DFT results

crystal; case; functional; remark; log10[k(800 °C)/s⁻¹], starting from the adsorbed state; log10[k(1000 °C)/s⁻¹], starting from the adsorbed state
bare Si(001)-2×1 surface with one C atom occupying the closest equivalent top-layer position that has no bond to the site; reaction SiH2Cl2(g) → SiHCl2* + H* (dissociative adsorption) at the two atoms of one dimer (bare Si and bare Si), 2.36 nm² surface cell; transition-state theory on r²SCAN+rVV10; this method missed its lab check on barriers; 10.9; 11.0